Within transition-state theory on r2SCAN+rVV10, the reaction RuO4 → RuO3* + O* at a full inhibitor layer of diethyl sulfide (bound by Et2S → C2H5S* + C2H5*; 2.2 per nm²) on pristine (100) surface of TiN (1.78 nm² cell, gas at 10 Pa) (remark: not checked against measurements; an unconfirmed saddle; its electronic state is in doubt; other bonds change too; with estimated vibrations) is found to have a k_B T² d ln k/dT for the reaction from the adsorbed state at 250 °C of 0.19 eV, a log10 of the prefactor of the reaction from the adsorbed state in s⁻¹ at 250 °C of 13.2 and a log10 of the rate constant from the adsorbed state in s⁻¹ at 250 °C of 11.3. The reaction [C5H14NSi]* + Si(OH)(OtBu)3 → OH* + [C5H14NSi]Si(OtBu)3* (Si(OH)(OtBu)3 = tris(tert-butoxy)(hydroxy)silane) at a full inhibitor layer of (dimethylamino)trimethylsilane (bound by SiMe3(NMe2) → SiC5H14N* + ½ H2; 2.0 per nm²) on W (110), bare (1.48 nm² cell, gas at 10 Pa) was studied in transition-state theory on rev-vdW-DF2//r2SCAN+rVV10 (remark: not checked against measurements; from a constrained structure, not a true saddle; the final products' energy is unknown; with estimated vibrations), where its base-10 logarithm of the per-site net rate in s⁻¹ at 150 °C, assuming no competing reactions equals -48.9, its base-10 logarithm of the per-site net rate in s⁻¹ at 250 °C, assuming no competing reactions equals -40.4 and its base-10 logarithm of the per-site net rate in s⁻¹ at 350 °C, assuming no competing reactions equals -34.5. Within transition-state theory on optB88-vdW//r2SCAN+rVV10, the reaction RuO4 → RuO3* + O* at a full inhibitor layer of butyltrihydroxysilane (bound by Si(nBu)(OH)3 → SiC4H11O3* + ½ H2; 5.1 per nm²) on Ru (0001), bare (1.57 nm² cell, gas at 10 Pa) (remark: not checked against measurements; from a constrained structure, not a true saddle; with estimated vibrations) is found to have a base-10 logarithm of the reactive sticking coefficient, 250 °C of 0.0. Within transition-state theory on r2SCAN+rVV10, the reaction [C2H3O2]* + CoCp(CO)2 → [C2H3O2]Co(C5H5)(CO)* + CO (CoCp(CO)2 = dicarbonyl(cyclopentadienyl)cobalt) at a full inhibitor layer of acetic acid (bound by AcOH + OH* → C2H3O2* + H2O; 0.7 per nm²) on methylated amorphous SiO2 (a model of SiOCH), with 2.8 Si-CH3 and 1.4 OH per nm² (1.45 nm² cell, gas at 10 Pa) (remark: not checked against measurements; one patch of a glass that a learned potential made; the slab may have a lower form; with estimated vibrations) is found to have a base-10 logarithm of the per-site net rate in s⁻¹ at 150 °C, assuming no competing reactions of -19.1, a base-10 logarithm of the per-site net rate in s⁻¹ at 250 °C, assuming no competing reactions of -15.7 and a base-10 logarithm of the per-site net rate in s⁻¹ at 350 °C, assuming no competing reactions of -13.3. Within HSE06-D3(BJ)//r2SCAN+rVV10, the reaction O-[C3H9Si]* + ZrCp(NMe2)3 → O-Zr(C5H5)(NMe2)2* + [C3H9Si]NMe2 (ZrCp(NMe2)3 = (cyclopentadienyl)tris(dimethylamido)zirconium) at a full inhibitor layer of (dimethylamino)trimethylsilane (bound by SiMe3(NMe2) + H* → SiC3H9* + C2H7N; 2.5 per nm²), less one molecule per cell, on amorphous HfO₂ with 6.7×10¹⁴ OH/cm² (1.19 nm² cell) (remark: not checked against measurements; one patch of a glass that a learned potential made) is found to have a reaction energy from the separated reactants to the adsorbed products of -1.62 eV and a reaction energy between isolated reactants and isolated products of -0.78 eV. The reaction Hf(NMe2)4 → Hf(NMe2)3* + NMe2* (Hf(NMe2)4 = tetrakis(dimethylamido)hafnium) on pristine (100) surface of TiC (1.21 nm² cell) was studied in optB88-vdW//r2SCAN+rVV10 (remark: not checked against measurements), where its E(adsorbed products) − E(separated reactants), with the surface annealed equals -2.15 eV. The reaction [C7H8N]* + HfCl4 → Cl* + [C7H8N]HfCl3 at a full inhibitor layer of p-toluidine (bound by toluidine → C7H8N* + ½ H2; 4.0 per nm²) on Cu (111), bare (1.48 nm² cell, gas at 10 Pa) was studied in transition-state theory on optB88-vdW//r2SCAN+rVV10 (remark: not checked against measurements; from a constrained structure, not a true saddle; the top may be a constrained point on the way into the layer; with estimated vibrations), where its k_B T² d ln k/dT for the reaction from the adsorbed state at 250 °C equals 0.54 eV, its log10 of the rate constant from the adsorbed state in s⁻¹ at 250 °C equals 6.9 and its base-10 logarithm of the reactive sticking coefficient, 250 °C equals -6.2. Within rev-vdW-DF2//r2SCAN+rVV10, the reaction Cl* + RuO4 → RuO4Cl* (bound by one of its O in the place of that Cl) on β-phase Si₃N₄ (0001) facet with areal densities [Cl] = 6.0 nm⁻² and [NH] = 6.0 nm⁻² (1.50 nm² cell) (remark: r2SCAN+rVV10 missed its lab check on barriers; a lower path may exist) is found to have an E_a from the adsorbed state of 1.72 eV and a saddle-point energy relative to the isolated reactants of 1.50 eV. The reaction O-[C3H9Si]* + Ru(EtCp)2 → O-Ru(EtCp)* + [C3H9Si]EtCp (Ru(EtCp)2 = bis(ethylcyclopentadienyl)ruthenium) at a full inhibitor layer of (dimethylamino)trimethylsilane (bound by SiMe3(NMe2) + H* → SiC3H9* + C2H7N; 2.8 per nm²) on OH-terminated wz-CoO(0001), 5.7 bridge-bonded OH per nm², a model for cobalt's native oxide (1.40 nm² cell) was studied in optB88-vdW//r2SCAN+rVV10 (remark: not checked against measurements; from a constrained structure, not a true saddle; this method nearly closes the oxide's gap), where its saddle-point energy relative to the isolated reactants equals 5.51 eV and its E_a from the adsorbed state equals 6.32 eV. Within optB88-vdW//r2SCAN+rVV10, the reaction MoF6 → MoF5* + F* at a full inhibitor layer of butylphosphonic acid (bound by BuPO3H2 + OH* → PC4H10O3* + H2O; 5.4 per nm²) on amorphous Al2O3 with 7.2 OH per nm² (1.11 nm² cell) (remark: not checked against measurements; from a constrained structure, not a true saddle; one patch of a glass that a learned potential made; the reference layer relaxed to a lower form; the slab has a lower form) is found to have a TS energy on the inhibited surface relative to that on the uninhibited surface, each at its best site of 6.17 eV.